Computed values

| crystal | space group | case | method | remark | result |
|---|---|---|---|---|---|
| RuAl | Pm-3m | Mo on Al's site | GGA-PBEsol | not checked against measurements | ΔEf relative to the most stable Mo site (Ru-rich limit set by E_f = 0 for a native defect) 0.00 eV; ΔEf relative to the most stable Mo site (Al-rich limit set by E_f = 0 for a native defect) 0.00 eV; formation energy relative to the most stable Mo site, at the midpoint of the chemical potential range 0.00 eV |
| bare Ru(0001) slab | - | reaction MoO2Cl2 → MoO2Cl2* (between the inhibitors) at a full inhibitor layer of ethanol (bound by EtOH → C2H5O* + ½ H2; 5.7 per nm²), less one molecule per cell,, slab cell with a surface area of 1.57 nm² | r2SCAN+rVV10 | not checked against measurements; the inhibitors move aside, over an unknown barrier | energy change of reaction from isolated reactants to adsorbed products -2.58 eV |